Computed values

Task: estimate the r2SCAN+rVV10 result for monoclinic (P21/c) HfO2 with Al on 12.5% of the cation sites and F on 6.25% of the anion sites (stress-free, one quasi-random Hf28Al4O60F4 cell) (remark: not checked against measurements).
Answer: mean electronic dielectric constant 4.30

Task: estimate the r2SCAN result for polar orthorhombic (Pca21) ZrO2 with Er on 12.5% of the cation sites and compensating vacancies on 3.12% of the O sites (stress-free, one quasi-random Zr28Er4O62 cell) (remark: not checked against measurements; a more distorted form of the stress-free polar phase is lower).
Answer: mean electronic dielectric constant 4.84

Q: What does PBEsol give for charge-compensated Mg-doped tetragonal ZrO2 (P42/nmc) with Mg on 3.12% of cation sites and vacancies on 1.56% of O sites (epitaxially strained to the (001) plane of the polar phase at 0% biaxial strain, in its own lowest-energy orientation, single Zr31MgO63 SQS) (remark: not checked against measurements)?
A: The mean electronic dielectric constant is 5.46.

Q: What does r2SCAN give for (In, Nb)-codoped t-HfO2 (P42/nmc) with dopants on 6.25% and 6.25% of cation sites, respectively (0 GPa, Hf28In2Nb2O64 quasirandom supercell, single configuration) (remark: not checked against measurements; the tetragonal cell is distorted, and is tetragonal only on average)?
A: The mean electronic dielectric constant is 4.77.

Q: What does LDA give for polar orthorhombic (Pca21) Hf0.5Zr0.5O2 with Er on 18.8% of the cation sites and compensating vacancies on 4.69% of the O sites (stress-free, one quasi-random Hf13Zr13Er6O61 cell) (remark: not checked against measurements; the polar phase is strongly distorted; a more distorted form of the stress-free polar phase is lower)?
A: The mean electronic dielectric constant is 5.09.

Q: What does r2SCAN+rVV10 give for (Y, Ta)-codoped t-ZrO2 (P42/nmc) with dopants on 6.25% and 6.25% of cation sites, respectively (epitaxially strained to the (001) plane of the polar phase at -2% biaxial strain, in its own lowest-energy orientation, single Zr28Y2Ta2O64 SQS) (remark: not checked against measurements)?
A: The mean electronic dielectric constant is 5.07.

Q: What does r2SCAN+rVV10 give for neodymium-doped Hf0.5Zr0.5O2, monoclinic P21/c polymorph, 12.5% cation-site substitution, 3.12% of O sites vacant as compensation (0 GPa, Hf14Zr14Nd4O62 quasirandom supercell, single configuration) (remark: not checked against measurements)?
A: The mean electronic dielectric constant is 4.64.

Q: What does LDA give for tetragonal (P42/nmc) ZrO2 with Y on 6.25% of the cation sites, Sc on 6.25% of the cation sites and compensating vacancies on 3.12% of the O sites (stress-free, one quasi-random Zr28Y2Sc2O62 cell) (remark: not checked against measurements)?
A: The mean electronic dielectric constant is 5.45.

Q: What does r2SCAN give for polar o-ZrO2 co-doped on the cation sublattice with Ga (6.25%) and Ta (6.25%) (0 GPa, Zr28Ga2Ta2O64 quasirandom supercell, single configuration) (remark: not checked against measurements)?
A: The mean electronic dielectric constant is 5.02.

Q: What does r2SCAN+rVV10 give for charge-compensated Sb-doped tetragonal ZrO2 (P42/nmc) with Sb on 18.8% of cation sites and vacancies on 4.69% of O sites (0 GPa, Zr26Sb6O61 quasirandom supercell, single configuration) (remark: not checked against measurements; the tetragonal cell is distorted, and is tetragonal only on average)?
A: The mean electronic dielectric constant is 5.30.

Q: What does r2SCAN+rVV10 give for charge-compensated Ga-doped tetragonal ZrO2 (P42/nmc) with Ga on 6.25% of cation sites and vacancies on 1.56% of O sites (0 GPa, Zr30Ga2O63 quasirandom supercell, single configuration) (remark: not checked against measurements)?
A: The mean electronic dielectric constant is 5.03.

Q: What does LDA give for m-ZrO2 (space group P21/c) with substitutional Gd at 3.12% of cation sites and F at 1.56% of anion sites (0 GPa, Zr31GdO63F quasirandom supercell, single configuration) (remark: not checked against measurements)?
A: The mean electronic dielectric constant is 5.24.

Q: What does PBEsol give for cerium-doped tetragonal-phase ZrO2 (P42/nmc), doping level 12.5% of cation sites (epitaxially strained to the (001) plane of the polar phase at -2% biaxial strain, in its own lowest-energy orientation, single Zr28Ce4O64 SQS) (remark: not checked against measurements)?
A: The mean electronic dielectric constant is 5.91.

Task: estimate the r2SCAN+rVV10 result for titanium-doped tetragonal-phase ZrO2 (P42/nmc), doping level 6.25% of cation sites (epitaxially strained to the (001) plane of the polar phase at +1% biaxial strain, in its own lowest-energy orientation, single Zr30Ti2O64 SQS) (remark: not checked against measurements; the tetragonal cell is distorted, and is tetragonal only on average).
Answer: mean electronic dielectric constant 5.08

Q: What does LDA give for tetragonal (P42/nmc) ZrO2 with Sc on 3.12% of the cation sites and Nb on 3.12% of the cation sites (stress-free, one quasi-random Zr30ScNbO64 cell) (remark: not checked against measurements)?
A: The mean electronic dielectric constant is 5.62.

Task: estimate the PBEsol result for tetragonal (P42/nmc) Hf0.5Zr0.5O2 with Y on 12.5% of the cation sites and compensating vacancies on 3.12% of the O sites (clamped to the polar phase's (001) plane at +2% biaxial strain, in its own lowest orientation, one quasi-random Hf14Zr14Y4O62 cell) (remark: not checked against measurements; the tetragonal cell is distorted, and is tetragonal only on average).
Answer: mean electronic dielectric constant 5.10